Computed values

We ran ωB97X-D3(BJ) on the encounter complex of GaF3 and (CH3)2NNH2 in the gas-phase protolysis yielding Ga(CH3N(CH3)NH)F2 and HF (multiplicity: singlet) and found that its length of the Ga–F bond that is cleaved in the reaction is 1.77 Å, its Mayer bond order (MBO) of the Ga–F bond cleaved during the reaction is 0.94, its length of the H–N bond that is cleaved in the reaction is 1.02 Å, its Mayer bond order (MBO) of the H–N bond cleaved during the reaction is 0.97, its distance between the Ga and N atoms that become bonded in the reaction is 2.02 Å and its gallium-nitrogen bond order from Mayer analysis for the bond that the reaction forms is 0.62.